DFT results

rVV10 gives Pb₂Sn₂S₃Te [#38] (remark: doubtful: the gap is so narrow that the bands may be inverted) a hole mass (harmonic mean over directions) of 0.127 m_e.